Computed values

Compound	Case	Theory	Remark	Result
H₂O₂/F⁻-mediated oxidation of the Ge-Ge bond of Ge(OH)₃-GeH₃ (cluster model for Ge) in water	3 additional explicit water molecules, 1 M preassociated etchant, stepwise oxidation	ωB97M-V/SMD//B3LYP-D4	this method missed its lab check	ΔE_elec of the reactant complex vs. separated reactants -57.0 kJ mol⁻¹; electronic energy of TS1 (Ge–O bond formation and H transfer) relative to the separated reactants -5.1 kJ mol⁻¹; electronic energy of the adduct intermediate relative to the separated reactants -7.8 kJ mol⁻¹; electronic energy of the post-reaction complex with respect to the separated reactants -423.3 kJ mol⁻¹
breaking of the silicon–oxygen bond of Si(OSiH₃)₂(OH)-OH, a cluster mimicking SiO₂, by the F⁻ anion with the NH₄⁺ cation in water	3 additional explicit water molecules, 1 M preassociated etchant, associative pathway	ωB97M-V/SMD//B3LYP-D4	this method missed its lab check	ΔE_elec of the reactant complex vs. separated reactants -54.8 kJ mol⁻¹; electronic energy of the first transition state (Si-F bond formation) relative to the separated reactants -41.8 kJ mol⁻¹; ΔE_el (separated reactants → INT1 adduct) -55.7 kJ mol⁻¹; electronic energy of TS2 (2 H transfers) relative to the separated reactants 1.2 kJ mol⁻¹; ΔE_elec of INT2 (adduct) vs. separated reactants -14.6 kJ mol⁻¹; relative electronic energy of intermediate 3 (adduct, separated reactants as zero) -13.8 kJ mol⁻¹
aqueous In(OH)₂(H₂O)-NHIn(OH)₂(H₂O) + HF reaction (In–N cleavage, InN cluster model)	3 additional explicit water molecules, 1 M etchant, pathway in which the metal first binds the incoming group	ωB97M-V/SMD//B3LYP-D4	this method missed its lab check; includes the metal's uptake of water; the metal may hold too few waters; forms with a further bridge, which can be much lower, were left out	ΔE_elec of the reactant complex vs. separated reactants -135.4 kJ mol⁻¹; electronic energy of the second transition state (In–N bond breaking with hydrogen transfer) with respect to the isolated reactants -77.0 kJ mol⁻¹
reaction of the In₂O₃ model cluster In(OH)₂(H₂O)-OIn(OH)₂(H₂O) with two molecules of HF in water that breaks the In–O bond	with 3 extra waters treated explicitly, 1 mol L⁻¹ preassembled etchant, metal first coordinates the incoming group	ωB97M-V/SMD//B3LYP-D4	this method missed its lab check; includes the metal's uptake of water; the metal may hold too few waters; forms with a further bridge, which can be much lower, were left out	ΔE_elec of the reactant complex vs. separated reactants -187.6 kJ mol⁻¹; electronic energy of the first transition state (In-F bond formation) relative to the separated reactants -160.4 kJ mol⁻¹; first-intermediate electronic energy (after the metal binds a new group other than water, before bond cleavage) referenced to the reactants at infinite separation -190.8 kJ mol⁻¹; electronic energy of the second transition state (formation of the In–F bond) with respect to the isolated reactants -167.2 kJ mol⁻¹; relative electronic energy of intermediate 2 with the bond uncleaved and a new ligand other than water at the metal center (separated reactants = 0) -208.7 kJ mol⁻¹; electronic energy ΔE of the third TS (rupture of the In–O bond) measured from the isolated reactants -164.6 kJ mol⁻¹
aqueous cleavage of the Si-C bond of Si(OH)2F-CH2SiH3 (a cluster model of SiC or SiCO) by F⁻ with NH4⁺	3 additional explicit water molecules, 1 M preassociated etchant, associative pathway	ωB97M-V/SMD//B3LYP-D4	this method missed its lab check	ΔE_elec of the reactant complex vs. separated reactants -53.8 kJ mol⁻¹; electronic energy of the first transition state (Si-F bond formation) relative to the separated reactants -41.2 kJ mol⁻¹; electronic energy of the adduct intermediate relative to the separated reactants -62.1 kJ mol⁻¹; electronic energy of the second transition state (Si–C bond breaking with hydrogen transfer) with respect to the isolated reactants 86.3 kJ mol⁻¹; electronic energy of the post-reaction complex with respect to the separated reactants -147.1 kJ mol⁻¹
the aqueous cleavage of the Si-C bond of SiH-CH2 at a corner of the cage Si4(CH2)6, whose other corners bear H (a cluster model of SiC) by HF2⁻	3 further explicit waters, etchant at 1 mol/L, direct path with no adduct	ωB97M-V/SMD//B3LYP-D4	this method missed its lab check	ΔE_elec of the reactant complex vs. separated reactants -24.8 kJ mol⁻¹; ΔE_el of the TS relative to the separated reactants, concerted Si-F formation, Si-C breaking and H transfer 109.3 kJ mol⁻¹; electronic energy of the post-reaction complex with respect to the separated reactants -97.2 kJ mol⁻¹
the aqueous cleavage of the Hf-O bond of Hf(OH)F2-OHf(OH)3 (a cluster model of HfO2) by HF	3 further explicit waters, etchant at 1 mol/L, a path on which the metal first binds the new group	ωB97M-V/SMD//B3LYP-D4	this method missed its lab check; includes the metal's uptake of water; the metal may hold too few waters; forms with a further bridge, which can be much lower, were left out	ΔE_elec of the reactant complex vs. separated reactants -165.4 kJ mol⁻¹; electronic energy of TS1 (Hf–F bond formation and H transfer) relative to the separated reactants -142.3 kJ mol⁻¹; ΔE_elec (separated reactants → INT, bond intact, new metal-bound group other than H2O) -238.5 kJ mol⁻¹; electronic energy ΔE of the second TS (rupture of the Hf–O bond) measured from the separated reactants -171.8 kJ mol⁻¹; electronic energy of the post-reaction complex with respect to the separated reactants -191.5 kJ mol⁻¹
the aqueous cleavage of the Ta-O bond of TaO(OH)2-OTaO(OH)2 (a cluster model of Ta2O5) by oxalic acid	3 further explicit waters, etchant at 1 mol/L, a path on which the metal first binds the new group	ωB97M-V/SMD//B3LYP-D4	this method missed its lab check; includes the metal's uptake of water; the metal may hold too few waters; forms with a further bridge, which can be much lower, were left out	ΔE_elec of the reactant complex vs. separated reactants -154.7 kJ mol⁻¹; electronic energy of the first transition state (Ta-O bond formation) relative to the separated reactants -154.2 kJ mol⁻¹; first-intermediate electronic energy (after the metal binds a new group other than water, before bond cleavage) referenced to the reactants at infinite separation -194.5 kJ mol⁻¹; electronic energy of the second transition state (formation of the Ta–O bond) with respect to the isolated reactants -162.0 kJ mol⁻¹; relative electronic energy of intermediate 2 with the bond uncleaved and a new ligand other than water at the metal center (separated reactants = 0) -226.5 kJ mol⁻¹; electronic energy change from the separate reactants to transition state 3 (2 hydrogen transfers) -160.8 kJ mol⁻¹